Simulation summary

* amorphous Si55Ge45 oxide: r²SCAN+rVV10 (remark: a learned potential made the glass; the cells have voids; this method failed its lab check; its conductivities tend to be low) Allen-Feldman thermal conductivity (600 K) 0.792 W/(m K)
* amorphous Al50Hf50 oxynitride with 18% N: r²SCAN+rVV10 (remark: a learned potential made the glass; this method failed its lab check; its conductivities tend to be low) Allen-Feldman thermal conductivity (600 K) 1.03 W/(m K)